PBEsol run on hydroxylated monoclinic HfO2(-111), with 2.3 terminal OH and 2.3 bridging OH per nm², band of the O-H stretch of hydrogen-bonded OH bonded to two Hf (one mode per cell) at the reacting site after the step OH* + EtSH → SEt* + H2O, 1.3 nm² cell (remark: not checked against measurements; the product may have lower forms) finished: integrated IR absorption intensity per cell, polarised along the surface normal = 25 km/mol
PBEsol run on H/Si(110) (H-capped everywhere but the reacting site), band of the bend of SiH bonded to Si (mixed with the bend of SiH bonded to three Si; one mode per cell) at the reacting site after the step SiH2CH3* → SiH* + CH4(g) (at two bonded surface atoms (Si-SiH2CH3 and Si-H)), 1.3 nm² cell (remark: not checked against measurements; the product may have lower forms; rough, from few k-points) finished: IR band intensity per simulation cell (sum over both field directions parallel to the surface) = 170 km/mol
r2SCAN+rVV10 run on amorphous SiO2 with a surface OH density of 4.1 nm⁻², band of the bend of OH bonded to Si (mixed with the Si-O stretch of OH bonded to Si; motion of the slab's own bonds; the higher in wavenumber of 2 such; one mode per cell) at the reacting site before the step O-H* + Si(nPr)Cl3 → O-Si(nPr)Cl2* + HCl, 1.5 nm² cell (remark: not checked against measurements; one small patch, and a learned potential made the glass; less sure, as it couples to atoms that were held) finished: integrated IR absorption intensity per cell, polarised along the surface normal = 79 km/mol
PBEsol run on H/Ge(110) (H-capped everywhere but the reacting site), band of the rock of SiH2 bonded to C and Ge (mixed with the rock of CH3 bonded to Si; one mode per cell) at the reacting site after the step SiH3CH3(g) → SiH2CH3* + H* (at two bonded surface atoms (bare Ge and bare Ge)), 1.4 nm² cell (remark: not checked against measurements; the product may have lower forms) finished: integrated IR absorption intensity per cell, polarised along the surface normal = 0.1 km/mol
PBEsol run on β-Si3N4(0001) covered with NH2 (6.0 nm⁻²) and NH (6.0 nm⁻²), band of the rock of CH3 bonded to N (the highest in wavenumber of 3 such; 3 modes per cell) at the reacting site after the step N-H* + Hf(NMe2)4 → N-Hf(NMe2)3* + HNMe2, 1.5 nm² cell (remark: not checked against measurements; the product may have lower forms; rough, from few k-points) finished: IR band intensity per simulation cell (sum over both field directions parallel to the surface) = 160 km/mol
PBEsol run on bare Ru(0001) surface, band of the skeletal bend at N bonded to two C, Hf and Ru (mixed with the rock of CH3 bonded to N; the higher in wavenumber of 2 such; 2 modes per cell) at the reacting site after the step Hf(NMe2)4 → Hf(NMe2)3* + NMe2*, 1.0 nm² cell (remark: not checked against measurements; the product may have lower forms) finished: integrated IR absorption intensity per cell, polarised along the surface normal = 3.8 km/mol
r2SCAN+rVV10 run on bare AlN(10-10), band of the antisymmetric deformation of CH3 bonded to Si (mixed with the antisymmetric deformation of CH3 bonded to Al and Si; 4 modes per cell) at the reacting site after the step SiMe3(NMe2) → SiMe3* + NMe2*, 0.9 nm² cell (remark: not checked against measurements; the product may have lower forms) finished: integrated IR absorption intensity per cell, polarised along the surface normal = 2.2 km/mol
rev-vdW-DF2 run on otherwise clean GaN(10-10), band of the Ga-H stretch of GaH bonded to three N (one mode per cell) at the reacting site before the step H* + H* → H2(g) (at two bonded surface atoms (Ga-H and N-H)), 1.3 nm² cell (remark: not checked against measurements) finished: integrated IR absorption intensity per cell, polarised along the surface normal = 48 km/mol